Computed values

When BiW2O7 (space group P2/c) is calculated with r2SCAN+U (remark: the magnetic order is undecided), the max. atomic moment is 0.28 μ_B, the magnetization is 0.09 T, the abs((N_↑ − N_↓)/(N_↑ + N_↓)) at EF is 100 % and the magnetic energy difference ΔE = E_other − EFM (lowest-energy other order) is 2 meV per magnetic atom.
When trigonal TiNi₃Sb₄ (titanium nickel antimonide) (space group P3m1) is calculated with r2SCAN+rVV10, the D_calc is 7.91 g cm⁻³, the cohesive energy is 4.17 eV per atom and the D(EF) is 0.614 per eV per atom.